gaseous CCl was studied in PBE0-D3(BJ), where its C-Cl distance (centre to ligand) equals 1.644 Å, its intrinsic atomic orbital charge on the central C equals -0.22 e and its Bader charge on the central C equals 0.16 e.
Within ωB97X-D3(BJ), gaseous CClBrI⁻ (singlet, anion of: bromochloroiodomethyl radical) is found to have a C-Cl distance of 1.834 Å, a C-Br distance of 2.029 Å, a C-I distance of 2.243 Å, a Br-C-Cl angle of 104 degrees, a Br-C-I angle of 103 degrees and a Cl-C-I angle of 104 degrees.
gaseous CCl4 was studied in PBE0-D3(BJ), where its C-Cl distance (centre to ligand) equals 1.763 Å, its intrinsic atomic orbital charge on the central C equals 0.01 e and its Bader charge on the central C equals 0.51 e.
the transition state of the gas-phase reaction WCl5 + Si(OCH3)(OSiH3)3 → W(OSi(OSiH3)3)Cl4 + CH3Cl (doublet path, step 2 of 2; second reactant: a molecular model of a methoxy group; surface modeled: silica) was studied in ωB97X-D3(BJ), where its C-Cl distance (bond that the reaction forms) equals 2.64 Å and its C-Cl Mayer bond order (bond that the reaction forms) equals 0.15.
gaseous CCl3I⁻ (doublet, anion of: trichloroiodomethane) was studied in ωB97X-D3(BJ), where its C-Cl distance (center to ligand) equals 1.756 Å, its C-I distance equals 2.798 Å, its Cl-C-Cl angle equals 111 degrees and its Cl-C-I angle equals 108 degrees.
Within ωB97X-D3(BJ), gaseous CClI3⁻ (doublet, anion of: chlorotriiodomethane) is found to have a C-Cl distance of 1.759 Å, a shortest C-I distance (center to ligand) of 2.130 Å, a longest C-I distance (center to ligand) of 2.709 Å, a smallest Cl-C-I angle of 109 degrees, a largest Cl-C-I angle of 110 degrees and a smallest I-C-I angle of 109 degrees.
Within ωB97X-D3(BJ), gaseous CClBr2⁻ (singlet, anion of: dibromochloromethyl radical) is found to have a C-Cl distance of 1.840 Å, a C-Br distance (center to ligand) of 2.038 Å, a Br-C-Br angle of 103 degrees and a Br-C-Cl angle of 103 degrees.
the reactant complex for MoCl5 + Si(OCH3)(OSiH3)3 → Mo(OSi(OSiH3)3)Cl4 + CH3Cl in the gas phase (doublet; second reactant: a molecular model of a methoxy group; surface modeled: silica) was studied in ωB97X-D3(BJ), where its C-Cl distance (bond that the reaction forms) equals 3.23 Å and its C-Cl Mayer bond order (bond that the reaction forms) equals 0.00.
Within ωB97X-D3(BJ), gaseous CCl3Br (name: bromotrichloromethane) is found to have a C-Cl distance (center to ligand) of 1.758 Å, a C-Br distance of 1.930 Å, a Br-C-Cl angle of 109 degrees and a Cl-C-Cl angle of 110 degrees.
Within ωB97X-D3(BJ), gaseous CClI2⁺ (singlet, cation of: chlorodiiodomethyl radical) is found to have a C-Cl distance of 1.647 Å, a C-I distance (center to ligand) of 2.003 Å, a Cl-C-I angle of 120 degrees and a I-C-I angle of 121 degrees.